Computed values

Calculations on a neutral Te monovacancy ($\mathrm{v_{Te}}$) (next to 3 Zr) in a sheet of Zr$_{2}$VTe$_{6}$ (27-atom supercell) with LDA (remark: doubtful) yield a net spin magnetization integrated over the cell of 4.209 Bohr magnetons.
With MGGAC, we obtain for As substituting for O (AsO) (site 2 of 3) in Ca$_{3}$TeO$_{6}$ in P2$_{1}$/c, monoclinic (1 out of 24) a net spin magnetization integrated over the cell of 1.01 Bohr magnetons and a max. atomic spin moment m$_{s}$ of 0.371 Bohr magnetons.
With GGA-PBEsol, we obtain for Al substituting for vanadium ($\mathrm{Al_{V}}$) in CaV$_{2}$O$_{5}$ in Pmmn, orthorhombic (1 out of 8) (remark: doubtful) a net spin magnetization integrated over the cell of 0.499 Bohr magnetons and a max. atomic spin moment m$_{s}$ of 0.652 Bohr magnetons.
Calculations on O substituting for F (OF) in SrCrF$_{4}$ in I4/mcm, tetragonal (1 out of 16) with r²SCAN yield a net spin magnetization integrated over the cell of 15 Bohr magnetons and a max. atomic spin moment m$_{s}$ of 3.237 Bohr magnetons.
With BLYP+D3, we obtain for a neutral As monovacancy (VAs) in KAs$_{4}$O$_{6}$Br in P6/mmm, hexagonal (36-atom supercell) (remark: doubtful: the moment doesn't fit the electron count, so bands are partly filled on this k-mesh) a net spin magnetization integrated over the cell of 2.888 Bohr magnetons and a max. atomic spin moment m$_{s}$ of 0.313 Bohr magnetons.
With GGA-PBEsol, we obtain for substitutional zinc on the boron site (next to 1 F and 3 O) in BiB2O4F in P32 (1 in 6) a net spin magnetization integrated over the cell of 1 Bohr magnetons and a max. atomic spin moment m$_{s}$ of 0.278 Bohr magnetons.
With r²SCAN, we obtain for Re substituting for Mg (ReMg) (site 1 of 2) in Mg$_{2}$SiO$_{4}$ in P$\bar{3}$m1, trigonal (1 out of 8) a net spin magnetization integrated over the cell of 0.999 Bohr magnetons and a max. atomic spin moment m$_{s}$ of 0.939 Bohr magnetons.
Calculations on a neutral Al-on-P antisite defect (AlP) (site 2 of 2) in GaAl$_{5}$N$_{4}$P$_{2}$ in Cm, monoclinic (24-atom supercell) with GGA-PBEsol (remark: doubtful) yield a net spin magnetization integrated over the cell of 0.124 Bohr magnetons and a max. atomic spin moment m$_{s}$ of 0.018 Bohr magnetons.
Calculations on N substituting for O (NO) (site 2 of 2) in LuH$_{2}$O$_{2}$Cl in Pnma, orthorhombic (12.5% N substitution) with SCAN+rVV10 yield a net spin magnetization integrated over the cell of 1.003 Bohr magnetons and a max. atomic spin moment m$_{s}$ of 0.536 Bohr magnetons.
With GGA-PBEsol, we obtain for a neutral Ga monovacancy (VGa) (site 3 of 3) in Ga$_{3}$Al$_{3}$P$_{4}$As$_{2}$ in Cm, monoclinic (36-atom supercell) (remark: doubtful: the moment doesn't fit the electron count, so bands are partly filled on this k-mesh) a net spin magnetization integrated over the cell of 0.811 Bohr magnetons and a max. atomic spin moment m$_{s}$ of 0.153 Bohr magnetons.
Calculations on Si substituting for Al (SiAl) in YAlGeO$_{5}$ in Pbam, orthorhombic (1 out of 4) with GGA-PBEsol (remark: doubtful: the moment doesn't fit the electron count, so bands are partly filled on this k-mesh) yield a net spin magnetization integrated over the cell of 0.500 Bohr magnetons and a max. atomic spin moment m$_{s}$ of 0.043 Bohr magnetons.
With r²SCAN+D3(BJ), we obtain for W substituting for Zr (WZr) in Ruddlesden-Popper Ba$_{2}$ZrO$_{4}$ (1 out of 5) a net spin magnetization integrated over the cell of 2 Bohr magnetons.